DFT (r2SCAN) gives an O atom (neighbours Ga at 1.86 Å (which has 3 O), Zn at 2.01 Å (4 O), In at 2.22 Å (5 O); 3.04 Å from the defect) at an O vacancy (charge +1; the missing O was bonded to 2 In and 1 Ga; nearest metals Ga at 1.8 Å, In at 2.3 Å, In at 2.6 Å, Zn at 2.7 Å and Ga at 3.1 Å) in a-InGaZnO4 (low density, 4.75 g/cc) (remark: a learned potential made the glass; this form is never the stable one in HSE06) a l = 0 component of the spin population in the atom's PAW augmentation sphere of 0.005 electrons and a p-projected spin density integrated over the atomic PAW sphere of 0.062 electrons.